First-principles data

Task: estimate the HISS result for an ultrathin sheet of SrThBr6 (Pmma) (2 layers).
Answer: conduction band minimum below the vacuum level 3.61 eV

Q: What does r2SCAN+D3(BJ) give for the (100) face of MgCuZn2Se4 (I-42m) (11.2 Å film)?
A: The conduction band minimum below the vacuum level is 3.84 eV.

Q: What does WC give for an ultrathin sheet of ZrP2O6F2?
A: The conduction band minimum below the vacuum level is 3.64 eV.

Q: What does rVV10 give for a slab cut parallel to the (110) plane of MgF2 (about 10 Å thick)?
A: The conduction band minimum below the vacuum level is 3.24 eV.

Task: estimate the GGA-PBEsol result for the (11-20) face of CuHfNS (R-3m) (9.0 Å film).
Answer: conduction band minimum below the vacuum level 4.19 eV

Task: estimate the GGA-PBEsol result for the (11-20) face of CaMg2AsSb (P3m1) (9.0 Å film).
Answer: conduction band minimum below the vacuum level 3.27 eV

Task: estimate the GGA-PBEsol result for the (0001) surface of La2Se3 (R-3c) (6.5 Å film).
Answer: conduction band minimum below the vacuum level 2.74 eV

Task: estimate the PBEsol+D3(BJ) result for the (100) face of Rb2HOCl (P21/m) (12.5 Å film).
Answer: conduction band minimum below the vacuum level 1.05 eV